Simulation summary

compound	system	functional	remark	result
a-HfO2/a-In3GaZn2O8 stack	Zn atom (bonded to 3 O at 1.86 to 1.92 Å; 1.3 Å from the defect's centre; 1.5 Å into the amorphous In3GaZn2O8 from the interface) at an O vacancy with added 2 H (charge +4; 0.3 Å into the amorphous In3GaZn2O8 from the interface) in a stack	PBEsol ΔSCF on HSE06 geometries	atoms' shifts narrowly missed their lab check; one small model of the interface; includes a wider rearrangement of the stack; the passivant doesn't stay bonded at the defect	core-level Zn 2p binding-energy shift (relative to the mean line inside the amorphous In3GaZn2O8 without the defect) 1.42 eV; initial-state part of the Zn 2p shift (relative to the mean line inside the amorphous In3GaZn2O8 without the defect) 1.71 eV; final-state (screening) part of the Zn 2p shift (relative to the mean line inside the amorphous In3GaZn2O8 without the defect) -0.29 eV
non-crystalline In–Ga–Zn oxide with [In]:[Ga]:[Zn] = 2:1:2	Zn atom (neighbours O at 1.87, 1.94, 1.99 and 2.23 Å; nearest metal Zn at 2.62 Å), undefected host, quenched structure no. 5	LAK ΔSCF on r²SCAN geometries	not checked against measurements; a learned potential made the glass	core-level Zn 2p binding-energy shift (relative to its element's mean in the defect-free film) 0.27 eV
amorphous In-Zn oxide (In:Zn = 1:3)	Zn atom (with a share of the trapped electrons; neighbours O at 1.98, 2.03 and 2.08 Å; nearest metal Zn at 2.86 Å; 4.31 Å from the defect) at interstitial H (charge -1; as a hydroxyl; nearest metals In at 2.4 Å, In at 2.5 Å, Zn at 2.6 Å, Zn at 2.8 Å and In at 3.0 Å)	LAK ΔSCF on r²SCAN geometries	not checked against measurements; a learned potential made the glass; it may ionize in a larger cell; metals trap two of the electrons, and in HSE06 such forms are almost never as stable as charge +1; without the cell's charged background, about 0.2 eV higher per unit of positive charge	core-level Zn 2p binding-energy shift (relative to its element's mean in the defect-free film) -0.31 eV
amorphous In-Ga-Zn oxide (In:Ga:Zn = 1:1:4)	Zn atom (with a share of the trapped electrons; neighbours O at 2.01, 2.02 and 2.03 Å; nearest metal Zn at 2.59 Å; 4.01 Å from the defect) at interstitial H (charge -1; as a hydroxyl; nearest metals Zn at 2.3 Å, Zn at 2.5 Å, Zn at 2.5 Å, Zn at 2.6 Å and Ga at 2.9 Å)	HSE06 ΔSCF on r²SCAN geometries	not checked against measurements; a learned potential made the glass; it may ionize in a larger cell; metals trap two of the electrons, and in HSE06 such forms are almost never as stable as charge +1; includes a lasting rearrangement of the glass; without the cell's charged background, about 0.2 eV higher per unit of positive charge	core-level Zn 2p binding-energy shift (relative to its element's mean in the defect-free film) -0.21 eV